[r²SCAN] Ga4AlN2Sb3 (R3m): volumetric mass density = 5.492 g/cm^3, mean nearest-neighbour distance = 2.266 Å, lattice constant a = 3.885 Å, lattice parameter c = 48.51 Å, mean Sb-site bond distance (CN = 4) = 2.558 Å
[GGA-PBEsol] TiWCo5IrAl4 (Pmmm): volumetric mass density = 9.178 g/cm^3, mean nearest-neighbour distance = 2.476 Å, lattice constant a = 2.875 Å, cell length b = 4.230 Å, lattice parameter c = 12.30 Å, mean Ir-site bond distance (CN = 14) = 2.741 Å
[r²SCAN] TiV3Pb2Ge2 (P3m1, trigonal): volumetric mass density = 8.265 g/cm^3, mean nearest-neighbour distance = 2.587 Å, lattice constant a = 3.598 Å, lattice parameter c = 13.62 Å, mean Pb-site bond distance (CN = 6) = 2.899 Å
[GGA-PBEsol] Tl2YBiS4 (P-1, triclinic): volumetric mass density = 6.914 g/cm^3, mean nearest-neighbour distance = 2.814 Å, lattice constant a = 8.064 Å, cell length b = 8.077 Å, lattice parameter c = 8.332 Å
[r²SCAN] Tl3AgH4 (Imm2, orthorhombic): volumetric mass density = 8.447 g/cm^3, mean nearest-neighbour distance = 2.027 Å, lattice constant a = 5.665 Å, lattice parameter c = 6.373 Å, average distance from the Tl site to its first coordination shell = 2.759 Å
[r²SCAN] Ga4Al4N5As3 (P3m1): volumetric mass density = 4.734 g/cm^3, mean nearest-neighbour distance = 2.125 Å, lattice constant a = 3.148 Å, lattice parameter c = 27.85 Å, mean N-site bond distance (CN = 4) = 1.927 Å
[r²SCAN] YNbN2 (P-6m2): volumetric mass density = 7.069 g/cm^3, mean nearest-neighbour distance = 2.279 Å, lattice constant a = 3.213 Å, lattice parameter c = 22.05 Å
[r²SCAN] Mg4SnTe5 (Imm2, orthorhombic): volumetric mass density = 3.958 g/cm^3, mean nearest-neighbour distance = 2.822 Å, lattice constant a = 4.579 Å, cell length b = 23.96 Å, lattice parameter c = 6.531 Å, mean Mg-site bond distance (CN = 4) = 2.802 Å
[rVV10] C6H21GaN3P (Cc): volumetric mass density = 1.378 g/cm^3, mean nearest-neighbour distance = 1.212 Å, lattice constant a = 12.95 Å, cell length b = 11.10 Å, lattice parameter c = 8.047 Å, conventional unit cell angle β = 100.5 degrees
[r²SCAN] Ag9Zn (Pmmm, orthorhombic): volumetric mass density = 10.14 g/cm^3, mean nearest-neighbour distance = 2.852 Å, mean Zn-site bond distance (CN = 12) = 2.854 Å
[r²SCAN] Nb3BC3 (Imm2): volumetric mass density = 7.279 g/cm^3, mean nearest-neighbour distance = 1.958 Å, lattice constant a = 3.000 Å, cell length b = 3.094 Å, lattice parameter c = 16.00 Å, average distance from the Nb site to its first coordination shell = 2.523 Å
[r²SCAN] Lu2AuCu (Pmc2_1, orthorhombic): volumetric mass density = 11.96 g/cm^3, mean nearest-neighbour distance = 2.819 Å, lattice constant a = 4.498 Å, cell length b = 5.387 Å, lattice parameter c = 6.992 Å, mean Lu-site bond distance (CN = 7) = 2.937 Å
[HSE06] Cs2TeO2F4 (I4/mmm, tetragonal): volumetric mass density = 4.122 g/cm^3
[r²SCAN] TaIn2 (P6_222, hexagonal): volumetric mass density = 10.91 g/cm^3, mean nearest-neighbour distance = 2.888 Å, lattice constant a = 5.427 Å, lattice parameter c = 7.348 Å, mean In-site bond distance (CN = 10) = 3.048 Å
[GGA-PBEsol] CrFe5Tl2 (I4/mmm, tetragonal): volumetric mass density = 11.13 g/cm^3, mean nearest-neighbour distance = 2.473 Å, lattice constant a = 4.343 Å, mean Tl-site bond distance (CN = 14) = 2.895 Å
[HSE06+D3] CF4 phase II: volumetric mass density = 2.177 g/cm^3, mean nearest-neighbour distance = 1.326 Å, conventional unit cell angle β = 119.4 degrees
[GGA-PBEsol] Fe5Cu2Ni (R-3m, rhombohedral): volumetric mass density = 8.566 g/cm^3, mean nearest-neighbour distance = 2.439 Å, lattice constant a = 3.995 Å, lattice parameter c = 19.56 Å, average distance from the Fe site to its first coordination shell = 2.563 Å
[r²SCAN] BaAg2AlSe4 (I-42m, tetragonal): volumetric mass density = 5.545 g/cm^3, mean nearest-neighbour distance = 2.581 Å, lattice constant a = 7.129 Å, lattice parameter c = 8.200 Å, mean Al-site bond distance (CN = 4) = 2.390 Å
[HSE06] La2ScAlO6 (I4/m): volumetric mass density = 6.195 g/cm^3, mean nearest-neighbour distance = 2.033 Å, lattice constant a = 5.514 Å, lattice parameter c = 7.859 Å, mean Sc-site bond distance (CN = 6) = 2.067 Å
[GGA-PBEsol] Ca3Ta2O3Se4 (P6_3, hexagonal): volumetric mass density = 5.974 g/cm^3, mean nearest-neighbour distance = 2.279 Å, lattice constant a = 9.781 Å, lattice parameter c = 5.678 Å, average distance from the Se site to its first coordination shell = 2.627 Å
[r²SCAN] Y2Cu3Al (R-3m, rhombohedral): volumetric mass density = 6.226 g/cm^3, mean nearest-neighbour distance = 2.758 Å, lattice constant a = 5.379 Å, lattice parameter c = 12.63 Å, mean Cu-site bond distance (CN = 6) = 2.665 Å
[GGA-PBEsol] MnZn2InN (P4/mmm, tetragonal): volumetric mass density = 7.404 g/cm^3, mean nearest-neighbour distance = 2.215 Å, lattice constant a = 4.218 Å, mean Zn-site bond distance (CN = 2) = 2.109 Å
[GGA-PBEsol] Cr4N (Pm-3m, cubic): volumetric mass density = 7.093 g/cm^3, mean nearest-neighbour distance = 2.021 Å, lattice constant a = 3.732 Å, average distance from the Cr site to its first coordination shell = 2.381 Å
[r²SCAN] ZrMoSi (P-62m, hexagonal): volumetric mass density = 7.089 g/cm^3, mean nearest-neighbour distance = 2.640 Å, lattice constant a = 7.061 Å, lattice parameter c = 3.503 Å, min. NN distance for Mo = 2.519 Å
[GGA-PBEsol] Li3TaO4 (Pmma, orthorhombic): volumetric mass density = 5.484 g/cm^3, mean nearest-neighbour distance = 1.941 Å, lattice constant a = 6.117 Å, cell length b = 3.818 Å, lattice parameter c = 6.891 Å
[r2SCAN+rVV10] KHCl2 (I4/mcm, tetragonal): volumetric mass density = 2.046 g/cm^3, mean nearest-neighbour distance = 1.967 Å, lattice constant a = 6.860 Å, lattice parameter c = 7.658 Å, min. NN distance for K = 3.211 Å
[GGA-PBEsol] Ni5Co2Ag4 (Cm, monoclinic): volumetric mass density = 9.994 g/cm^3, mean nearest-neighbour distance = 2.467 Å, lattice constant a = 13.42 Å, cell length b = 3.730 Å, lattice parameter c = 5.797 Å, conventional unit cell angle β = 105.1 degrees
[r²SCAN] PtCu6Tl (P-6m2, hexagonal): volumetric mass density = 12.11 g/cm^3, mean nearest-neighbour distance = 2.585 Å, lattice constant a = 5.348 Å, lattice parameter c = 4.324 Å, mean Tl-site bond distance (CN = 12) = 2.696 Å
[r²SCAN] Au4Mg3 (Immm, orthorhombic): volumetric mass density = 11.66 g/cm^3, mean nearest-neighbour distance = 2.800 Å, lattice constant a = 3.395 Å, cell length b = 3.403 Å, lattice parameter c = 21.22 Å, mean Mg-site bond distance (CN = 12) = 2.967 Å
[GGA-PBEsol] Ag3TaS3Te (R3m, rhombohedral): volumetric mass density = 5.548 g/cm^3, mean nearest-neighbour distance = 2.432 Å, lattice constant a = 8.747 Å, lattice parameter c = 9.869 Å, mean Ag-site bond distance (CN = 6) = 2.712 Å
[r²SCAN] LiAg2TaSe4 (I-4, tetragonal): volumetric mass density = 5.736 g/cm^3, mean nearest-neighbour distance = 2.491 Å, lattice constant a = 5.988 Å, lattice parameter c = 11.62 Å, mean Ta-site bond distance (CN = 4) = 2.410 Å
[r²SCAN] W4Ta3Mo9 (Pm-3m, cubic), +1.6% isotropic strain within the (110) plane: volumetric mass density = 13.57 g/cm^3, mean nearest-neighbour distance = 2.739 Å, minimum first-shell coordination distance d_min of Mo = 2.730 Å, longest Mo–X distance (X = first-shell neighbor) = 2.817 Å, perpendicular strain ε_⊥ along the (110) normal = -1.458 %